Within GGA-PBEsol, a random distribution of Sb on the Al sublattice of Al (aluminium) (space group Fm-3m, no. 225) (c = 2.9/100 per lattice site) is found to have a N(E_F) of 0.41 states/(eV atom).
A free-standing (100) slab, 0.49 nm thick, of PtAl2 (platinum dialuminide) (space group Fm-3m, no. 225) (3-atomic-layer slab with two Al-terminated surfaces) was studied in PBEsol + non-self-consistent spin-orbit coupling on rescaled r²SCAN geometries, where its N(E_F) equals 0.332 states/(eV atom).
Within LDA on PBEsol geometries, a random distribution of Br on the Rh sublattice of Rh (elemental rhodium) (space group Fm-3m, no. 225) (c = 2.9/100 per lattice site) is found to have a N(E_F) of 1.2 states/(eV atom).
Randomly placed Cl atoms on Ni sites in NiAl (space group Pm-3m) (2.8 per 100 lattice sites, or 6% of the Ni sites) was studied in LDA on PBEsol geometries, where its N(E_F) equals 0.36 states/(eV atom).
A free-standing 3.09 nm thick (100) film of OsSi (space group Pm-3m) (21 atomic layers, both faces Si-terminated) was studied in PBEsol + non-self-consistent spin-orbit coupling on rescaled r²SCAN geometries (remark: functionals differ widely on its moments; run without spin, though it may be magnetic), where its N(E_F) equals 0.310 states/(eV atom).
Within r2SCAN meta-GGA, a free-standing 0.82 nm diameter [0001] nanowire of VSi2 (space group P6222) (27 atoms per repeat, as V9Si18) (remark: magnetic here, unlike the bulk, perhaps spuriously) is found to have a N(E_F) of 0.388 states/(eV atom).
Within r²SCAN on PBEsol geometries, a random distribution of Ti on the Ta sublattice of Ta (elemental tantalum) (space group Im-3m, no. 229) (c = 25.0/100 per lattice site) is found to have a N(E_F) of 1.5 states/(eV atom).
Within PBEsol + non-self-consistent spin-orbit coupling on rescaled r²SCAN geometries, a free-standing (010) slab, 0.99 nm thick, of ZrSi2 (zirconium disilicide) (space group Cmcm, no. 63) (6 atomic planes, both surfaces ending in Si 2.14 Å above the adjacent Zr plane as cut) is found to have a N(E_F) of 0.948 states/(eV atom).